Simulation summary

1. amorphous SiO2 with 4.1 OH per nm², band of the O-H stretch of hydrogen-bonded OH bonded to Si (the lower in wavenumber of 2 such; one mode per cell) at the reacting site before the step O-H* + SiMe3(OMe) → O-SiMe2(OMe)* + CH4, 1.5 nm² cell: DFT (PBEsol) (remark: not checked against measurements; one small patch, and a learned potential made the glass; rough, from few k-points) sum of the two in-plane components of the infrared intensity per cell 2600 km/mol